We ran r2SCAN on Be3CoS4 [#215] and found that its E_form is -1.00 eV/atom.
When Cu3In [#221] is calculated with r²SCAN+rVV10, the E_form is 0.01 eV/atom.
We ran r2SCAN on MoO3 [P2/c] and found that its E_form is -2.07 eV/atom. Experiment gives MoO3 (Pnma) a formation enthalpy of -756 kJ/mol (298 K).
We ran r2SCAN on calcium metagermanate (CaGeO3) [#148] and found that its E_form is -2.45 eV/atom. In the lab, CaGeO3 (triclinic, P-1) shows a formation enthalpy of -1285.3 kJ/mol (298 K).